Compound & Space group & Case & Theory & Remark & Result \\
\hline
the gas-phase protolysis CrO2Cl2 + HN(CH3)2 → CrO2(N(CH3)2)Cl + HCl & - & - & ωB97M-V//ωB97X-D3(BJ) & this method missed its lab check on activation energies & activation enthalpy at 298 K (from separated reactants, singlet path) 29.4 kJ/mol \\
NH3 on Rh(111) with 1.3 hfac nm⁻² preadsorbed & - & 1.57 nm² cell, hfac: hexafluoroacetylacetonate & RPBE//rev-vdW-DF2 & the same calculation in rev-vdW-DF2 missed its lab check on clean surfaces & adsorption energy (negative if bound) -0.99 eV \\
cubic La2O3 & Ia-3 & interstitial Cl & DD-RSH-CAM & this charge state isn't settled & distance from the Cl atom to its nearest neighbour, O (charge +3) 1.55 Å; distance from the Cl atom to its nearest neighbour, O (charge +2) 1.63 Å \\
a single Zr adatom at an A step (with a square microfacet) of Cu(111) & - & - & PBEsol & the same calculation in r2SCAN+rVV10 missed its lab check on barriers; the adatom is metastable, as it's lower once it enters or rearranges the surface & hopping barrier on the upper terrace 0.048 eV; hopping barrier along the step's foot 0.208 eV; barrier for descending the step by a hop, from its upper edge 1.274 eV; Ehrlich-Schwoebel barrier by a hop (descent saddle less terrace saddle) 1.226 eV; barrier for descending the step by exchange, from its upper edge 0.212 eV; Ehrlich-Schwoebel barrier by exchange (descent saddle less terrace saddle) 0.165 eV \\
amorphous mixed oxide of indium, gallium and zinc in the atomic proportions 1:3:2 & - & O atom (bonded to 2 Ga and 2 Zn; 2.61 Å from the defect) at an O vacancy holding two H (charge +2; as one H on metal and a hydroxyl; the missing O was bonded to 2 Ga and 2 Zn; nearest metals Zn at 1.5 Å, Ga at 1.9 Å, Zn at 2.2 Å, Ga at 2.3 Å and Ga at 3.3 Å) & r²SCAN & not checked against measurements; a learned potential made the glass; without the cell's charged background, about 0.2 eV higher per unit of positive charge; with the core hole its sign may differ & initial-state O 1s binding-energy shift (relative to its element's mean in the defect-free film) 0.63 eV; initial-state O 1s binding-energy shift (relative to the same atom without the defect) 0.17 eV \\
Zn-substituted 3C-SiC (F-43m) at a doping level of 3.0×10²¹ atoms/cm³ (6.25% of C lattice positions) & - & periodic array of neutral dopants, at the undoped r2SCAN lattice, no spin-orbit coupling & r²SCAN & not checked against measurements; the valence band edge is ill-defined & calculated mean energy of the lowest minority-spin impurity band in the gap (above the valence band edge) 1.55 eV; calculated bottom of the lowest minority-spin impurity band in the gap (above the valence band edge) 1.37 eV; calculated top of the lowest minority-spin impurity band in the gap (above the valence band edge) 2.01 eV; filling of the lowest minority-spin impurity band in the gap 84 %; share on Zn of the lowest minority-spin impurity band in the gap 28 %; share on Zn's neighbors of the lowest minority-spin impurity band in the gap 31 % \\
zirconium trialuminide (Al3Zr) & I4/mmm & unsupported 0.83-nm-thick nanosheet with (101) faces, made, D023 structure, 17 atomic layers, both faces Al-terminated and cut 0.49 Å above the next Al layer, 300 K, current along [1-1-1] & RPBE on rescaled r2SCAN geometries & not checked against measurements & ballistic conductance per width (Fermi level shifted by -0.2 eV) 3.77 G₀/nm; ballistic conductance per width (Fermi level shifted by -0.1 eV) 3.36 G₀/nm; ballistic conductance per width (Fermi level shifted by +0.1 eV) 3.42 G₀/nm; ballistic conductance per width (Fermi level shifted by +0.2 eV) 3.75 G₀/nm \\
c-elemental silicon & - & substitutional bismuth complexed with substitutional carbon, charge 0, spin 1/2, about C3v symmetry, nucleus: Si with 3 Si at 2.33 to 2.34 Å and 1 Bi at 2.65 Å, 4.42 Å from the atom with the most spin, mean of 3 alike & DD-PBE0 on HSE06 geometries & the isotropic part lacks core polarization & isotropic ²⁹Si hyperfine coupling a -18.1 MHz; axial ²⁹Si hyperfine coupling b (A∥ = a + 2b) -8.26 MHz \\
adsorbate-free GaAs(110) & - & reaction H2S → SH* + H* (dissociative adsorption), 1.35 nm² cell & r2SCAN+rVV10 & this method missed its lab check on barriers & activation barrier (from the adsorbed state) 0.98 eV; transition-state energy (relative to the separated reactants) 0.12 eV; reverse barrier 1.07 eV \\
clean (001) face of HfO2 in the monoclinic phase & - & N atom (bonded to 2 C and Hf, and to Hf of the surface; one of 2 alike) of intact adsorbed Hf(NMe2)4, coverage 0.95 per nm² & r2SCAN ΔSCF on r2SCAN+rVV10 geometries & its lab check passed, but had no case like this; the surface is metastable, as it has a lower form; partly dissociated, with a bond stretched by over 18%; includes a rearrangement of the slab & core-level N 1s binding energy (from the vacuum level of the adsorbate-free surface, calibrated to one measured line) 403.18 eV \\
adsorbate-free Pd(111) & - & surface Pd atom (bonded to 9 Pd, and to S of the adsorbate; 0.1 Å above the adsorbate-free surface's top heavy atom; one of 2 alike) beside intact adsorbed EtSH, coverage 0.95 per nm² & r2SCAN+rVV10 & - & shortest bond length Pd-Pd 2.71 Å; longest bond length Pd-Pd 2.89 Å; bond length Pd-S (to the adsorbate) 2.31 Å \\
bare NbN(100) following hydrogen adsorption, 5.2 × 10¹⁴ cm⁻² H added & - & 0.78 nm² cell & r2SCAN+rVV10 & a rebuilt layer, which a real surface needn't reach & mean Bader charge (added H bonded to 1 N) 0.37 e; mean H-N bond length (added H bonded to 1 N) 1.019 Å \\
gaseous Ir(SiH3)(CO)2 & - & name: dicarbonyl(silyl)iridium & binary-encounter-Bethe (BEB) theory on G0W0 levels//ωB97X-D3(BJ) & not checked against measurements & total electron-impact ionization cross section at 10 eV 0.497 Å²; total electron-impact ionization cross section at 12 eV 1.60 Å²; total electron-impact ionization cross section at 15 eV 3.77 Å²; total electron-impact ionization cross section at 20 eV 7.52 Å²; total electron-impact ionization cross section at 30 eV 12.9 Å²; total electron-impact ionization cross section at 50 eV 17.0 Å² \\
HfO2 (polar orthorhombic Pca2₁) doped with Y on 6.25% of the cation sublattice and charge-balanced by vacancies on 1.56% of O sites & - & (111) film at +2% biaxial strain, one quasi-random Hf30Y2O63 cell, uniform polarization reversal through the tetragonal structure & LDA & not checked against measurements; the tetragonal structure is distorted & switching barrier 43.3 meV per formula unit; energy of the reversed state relative to the start, with the dopants left in place 12.7 meV per formula unit; spontaneous polarization (half the charge switched along c) 46.9 μC/cm² \\
2H-aluminium nitride & - & carbon at the nitrogen position complexed with sulfur at the nitrogen position, charge 0, atom: S with 4 Al at 2.20 to 2.23 Å, part of the defect & r²SCAN & - & Bader charge of S (ground state) -1.69 e \\
CH3CH(CH3)N adsorbed on the Al-terminated NiAl(100) surface & - & - & optB88-vdW//rev-vdW-DF2 & the same calculation in rev-vdW-DF2 missed its lab check & formation energy (against CH4(g), NH3(g) and H2(g)) 0.74 eV \\
magnesium aluminium oxide spinel & - & interstitial nickel & HSE06 & - & distance from the Ni atom to its nearest neighbour, O (charge +3) 1.85 Å; distance from the Ni atom to its nearest neighbour, O (charge +2) 1.92 Å; distance from the Ni atom to its nearest neighbour, O (charge +1) 1.85 Å; distance from the Ni atom to its nearest neighbour, O (charge 0) 1.82 Å; distance from the Ni atom to its nearest neighbour, O (charge -2) 1.96 Å \\
amorphous As2Se3 & - & reaction Se-Se + H2 → Se-H + H-Se of one molecule with one Se-Se bond, at one 2.37 Å bond picked for a low product, with the attacked Se bonded to 1 Se and 1 As, and the leaving Se to 1 Se and 1 As at an angle of 97° to the bond & r2SCAN+rVV10 & a learned potential made the glass & zero-point correction to the energy of the molecule beside the bond before it reacts (relative to the free gas and the empty glass) 0.10 eV; zero-point correction to the reaction energy (from the free gas and the empty glass) 0.11 eV \\
α-cristobalite SiO2(101) slab with 4.9 single Si–OH groups per square nanometer of surface & - & reaction Ge-O-H* + LaCp3 → Ge-O-La(C5H5)2* + CpH (next cycle's ligand exchange; following O-H* + GeCl4 → O-GeCl3* + HCl and then O-GeCl3* + H2O → O-GeCl2(OH)* + HCl and then O-GeCl2(OH)* + H2O → O-GeCl(OH)2* + HCl and then O-GeCl(OH)2* + H2O → O-Ge(OH)3* + HCl; the grafted Ge is bonded to one O of the surface), 1.63 nm² cell & HSE06-D3(BJ)//r2SCAN+rVV10 & - & calculated gap of the thin slab with its surface states (before the step) 7.57 eV; highest occupied level of the slab (before the step, relative to vacuum) -9.00 eV; lowest unoccupied level of the slab (before the step, relative to vacuum) -1.44 eV; calculated gap of the thin slab with its surface states (at the transition state) 3.89 eV; calculated gap of the thin slab with its surface states (after the step, with any gaseous product gone) 4.38 eV; highest occupied level of the slab (after the step, with any gaseous product gone, relative to vacuum) -5.88 eV \\
wurtzite Al0.67Sc0.33N with Ti on 8.33% of the cation sites and C on 8.33% of the anion sites & - & stress-free, one quasi-random Al28Sc16Ti4C4N44 cell, lowest unconstrained path found for polarization reversal in 48 formula units & r²SCAN & not checked against measurements & switching barrier 66.4 meV per formula unit \\
diamond-cubic germanium & Fd-3m & substitutional antimony complexed with substitutional silicon, at the measured lattice, charge +1, C3v symmetry & r²SCAN & - & mean distance from Si to 3 Ge neighbours (for the defect's Si, 64-site cell, one k-point) 2.399 Å; net spin moment 0 μB \\
InN (P63mc) at a doping level of 2.0×10²¹ cm⁻³ (6.25% substitution of In by Ge) & - & periodic array of neutral dopants, at the undoped r2SCAN lattice, no spin-orbit coupling & LAK on r2SCAN geometries & not checked against measurements & Fermi level above the conduction band edge (undoped host with as many electrons in jellium) 2.031 eV \\
rhodium aluminide (RhAl) & Pm-3m & scandium diffusion by exchange with a vacancy, on Al's site, paired with a vacancy of Al, rich limits set by the pure elements or spontaneous vacancies, ignoring other compounds & r²SCAN & this method missed its lab check; diffusion in real samples may be far faster & activation energy of diffusion with equilibrium vacancies (Rh-rich) 2.23 eV; activation energy of diffusion with equilibrium vacancies (Al-rich) 4.01 eV \\
F/Mo(110) at a coverage of 4.8 atoms/nm² & - & recoil ejection of MoF2 from the surface, kick along the outward normal to the group MoF2 as a whole with ligands that it shared with its neighbours, which has 10 Mo-Mo and 4 F-Mo bonds to the surface and whose Mo lies 1.37 Å below the highest atom, 0.84 nm² cell at 0 K, one trajectory after a recoil of 10.04 eV & r2SCAN molecular dynamics & - & gain in potential energy (at 14.84 fs) 1.74 eV; gain in potential energy (at 30.23 fs) 3.69 eV; gain in potential energy (at 50.04 fs) 5.14 eV; gain in potential energy (at 69.48 fs) 5.97 eV; gain in potential energy (at 95.64 fs) 6.95 eV; gain in potential energy (at 125.06 fs) 7.54 eV \\
gas-phase reaction HfCpCl3 + cyclo[OSiH2OSiH2OSiH2OSiH2] → Hf(OSiH2OSiH2OSiH2OSiH2(cyclo[CHCHCHCHCH]))Cl3 & - & second reactant: a molecular model of a siloxane ring of four Si; surface modeled: silica & transition-state theory with Eckart tunneling on PBE0-D3(BJ)//ωB97X-D3(BJ) & not checked against measurements; another of the model's groups binds in the highest saddle, which may lie too low & log10 of the rate constant in cm³ molecule⁻¹ s⁻¹ (100 °C, high-pressure limit) -39.1; log10 of the rate constant in cm³ molecule⁻¹ s⁻¹ (200 °C, high-pressure limit) -34.4; log10 of the rate constant in cm³ molecule⁻¹ s⁻¹ (300 °C, high-pressure limit) -31.3; log10 of the rate constant in cm³ molecule⁻¹ s⁻¹ (400 °C, high-pressure limit) -29.1 \\
a layer of atomic O on the Si-terminated hexagonal MoSi2(10-11) surface & - & 9.8 O atoms/nm² & BEEF-vdW on rescaled rev-vdW-DF2 geometries & the same calculation in rev-vdW-DF2 missed its lab check on pure metals; the layer reconstructs the surface, and other reconstructions may be lower & mean adsorption energy per O atom (O taken from gaseous H2O minus H2, negative if exothermic) -1.26 eV \\
4H-SiC(000-1):H (1 H per top C) & - & etch step (*Si)3CH + HCl(g) → (*Si)3CCl + H2(g) (HCl replacing H), 0.98 nm² cell & r2SCAN+rVV10 & on the hexagonally stacked one of this polytype's two terraces & length of the new C-Cl bond in the product 1.84 Å \\
zincblende gallium monophosphide & - & nitrogen at the phosphorus position complexed with oxygen at the phosphorus position, charge 0, Cs symmetry, local vibrational mode: the highest of 5 & RPBE at r2SCAN's lattice & - & harmonic wavenumber (64-site cell, one k-point) 487 cm-1 \\
diffusion of the Ir self-interstitial along the coincidence interface of IrAl(110) with O-terminated α-quartz SiO2(0001) & - & matched at 10:6 surface cells, rotated by 0°, SiO2 strained by 1.4% and -0.6% & r²SCAN & this method missed its lab check; an idealized interface; metastable, as the host can rebuild around the defect & segregation energy from the same defect in bulk IrAl (negative if bound) -6.78 eV \\
reaction cyclo[CH2CHCHCHCHCH]* → C6H6* + H* on Si/Ti-terminated Ti5Si3(0001) & - & - & harmonic transition-state theory on rev-vdW-DF2 & this method missed its lab check on barriers; the program warned about an electronic state & log10 of the forward rate constant in s⁻¹ (200 °C) 8.3; log10 of the forward rate constant in s⁻¹ (300 °C) 9.2; log10 of the forward rate constant in s⁻¹ (400 °C) 9.9; log10 of the backward rate constant in s⁻¹ (300 °C, per site at unit coverages) -3.1 \\
thermal ALD, film: TiN, starting surface: TiN(100), mixed N/Ti termination, pulse sequence: TiI4, N2H4 & - & doses: 10 Pa for 2 s then 100 Pa for 10 s, with 5 s purges & a mean-field microkinetic model on r2SCAN+rVV10//rev-vdW-DF2 (worse than guessing on published processes) & this model missed its lab check; the model lacks some of a nitride's states, so a lack of growth may be false; no growth of TiN; that may be false, as this functional puts deposition too far uphill & net N growth per cycle (400 °C) 0.00 atoms/nm²; net Ti growth per cycle (400 °C) 0.00 atoms/nm² \\
Aurivillius-phase strontium bismuth tantalum oxide & Cmc2_1 & interstitial boron & r²SCAN & - & distance from the B atom to its nearest neighbour, O (charge +3) 1.35 Å; distance from the B atom to its nearest neighbour, O (charge +1) 1.46 Å \\